crystal & space group & case & functional & result \\
\hline
Mg$_{7}$S$_{2}$Se$_{3}$Te$_{2}$ & R3m & +2% equibiaxial strain in (0001) & vdW-DF-cx & volume 27.9 Å³/atom \\
In$_{2}$Al$_{2}$P$_{3}$As & R3m & - & DFT (LDA) & volume 23.0 Å³/atom \\
Cu7Si & Fm-3m & -1% uniaxial strain along [110] & DFT-r2SCAN & volume 11.5 Å³/atom \\
Li$_{2}$PtGa & F-43m & - & DFT-HSE06 & calculated band gap 0.00 eV \\